## NiPt5Zn6 (space group #10)
r²SCAN results
optical reflectivity R at 450 nm: 52 %
optical reflectivity R at 550 nm: 57 %
optical reflectivity R at 633 nm: 59 %
optical reflectivity R at 650 nm: 60 %

## Sr3CaSn12 (space group #123)
r²SCAN results
shortest Ca–Sn distance: 3.35 Å
minimum Sn–Sn interatomic distance: 3.35 Å
shortest Sr–Sn distance: 3.41 Å

## BaAgBi3 (space group #31)
r2SCAN+rVV10 results
average Bader volume of Ba: 28.8 Å^3
average Bader volume of Ag: 25.2 Å^3
average Bader volume of Bi: 36.4 Å^3

## La2Zn5Ga3 (space group #72)
r²SCAN results
ħω_p (intraband, unscreened): 4.35 eV
lowest principal unscreened plasma frequency: 4.22 eV
lowest plasmon energy: 13.16 eV
total solar absorptance of an opaque surface: 40 %
luminous transmittance of a 10 nm thick film: 21 %
spectral extent of optical hyperbolicity: 0.00 eV

## V2MoAl (space group #123)
r²SCAN results
⟨q_Bader⟩(V): 0.46 e
⟨q_Bader⟩(Mo): -0.94 e
⟨q_Bader⟩(Al): 0.01 e

## C14H18ClCuN4S2 (space group #2)
r2SCAN+rVV10 results
⟨q_Bader⟩(N): -1.32 e
⟨q_Bader⟩(H): 0.16 e
⟨q_Bader⟩(Cu): 0.61 e
⟨q_Bader⟩(C): 0.19 e
⟨q_Bader⟩(S): -0.06 e
⟨q_Bader⟩(Cl): -0.74 e

## YMn12C6 (space group #166)
r²SCAN results
V/N: 10.2 Å3/atom

## La3RhPd2In3 (space group #189)
r²SCAN results
C11: 107 GPa
C12: 59.6 GPa
C13: 78.1 GPa
C33: 99.8 GPa
C44: 36.4 GPa

## CaSbO2I (space group #11)
r²SCAN results
density-of-states mass of conduction electrons: 2.7 m₀
Nc at 300 K: 1.1e+20 cm^-3
energy separation to the next conduction band: 0.40 eV
hole effective mass mh*: 0.97 m₀
hole DOS mass mdh: 1.6 m₀
effective density of states in the valence band at 300 K: 5.1e+19 cm^-3

## Cs3As2Br6Cl3 (space group #164)
r2SCAN+rVV10 results
E_f: -1.36 eV/atom

## NaHoCr2O8 (space group #119)
r²SCAN results
remark: 4f levels left out
calculated Eg^dir: 2.42 eV

## Ca3Rh7B2 (space group #166)
r²SCAN results
optical absorption per unit volume of a small spherical particle in water between 400 and 700 nm: 21 μm²/μm³
optical absorption per unit volume of a small spherical particle in water between 700 and 1350 nm: 3.5 μm²/μm³

## In2P2S6 (space group #7)
r2SCAN+rVV10 shifted to the HSE06 gap results
long-wavelength limit of the optical refractive index n∞: 2.70
ε∞: 7.27
refractive index n (λ = 589 nm): 2.78
long-wavelength birefringence: 0.189
589 nm birefringence: 0.333
photon energy at which the direct absorption coefficient reaches 1 μm⁻¹: 1.43 eV

## K3(B12H12)I (space group #166)
r²SCAN results
density-of-states mass of conduction electrons: 0.44 m₀
Nc at 300 K: 7.2e+18 cm^-3
energy separation to the next conduction band: 0.68 eV
hole effective mass mh*: 2.8 m₀
hole DOS mass mdh: 9.1 m₀
effective density of states in the valence band at 300 K: 6.9e+20 cm^-3

## BiSc3(BO3)4 (space group #155)
r²SCAN results
ab-plane effective electron mass: 2.1 m₀
c-axis electron effective mass: 1.4 m₀

## Pa2RhC2 (space group #139)
r²SCAN results
intraband plasma frequency: 3.83 eV
root-mean-square Fermi velocity: 4.09 ×10⁵ m/s
ρλ: 15.0 ×10⁻¹⁶ Ω m²
minimum plasma frequency: 1.85 eV
highest plasma frequency ωp in any direction: 4.50 eV
product of bulk resistivity and mean free path (ρ0λ) along the optimal axis: 11.1 ×10⁻¹⁶ Ω m²